First-principles data

When the Ti–Y complex (Ti_Hf–Y_Hf) in o-hafnium oxide in Pca2₁ (charge 0, spin 1/2, about C1 symmetry, nucleus: O with 2 Hf at 2.13 to 2.25 Å, 1 Ti at 2.15 Å and 1 O at 2.25 Å, with the most spin) is calculated with HSE06 (remark: a lower, rearranged state exists; the electron may be partly the host's own), the smallest-magnitude principal value of the ¹⁷O hyperfine tensor is 31.5 MHz, the intermediate-magnitude principal value of the ¹⁷O hyperfine tensor is 33.7 MHz, the largest-magnitude principal value of the ¹⁷O hyperfine tensor is -251 MHz and the core-polarisation term of the isotropic ¹⁷O HFCC is 81.9 MHz.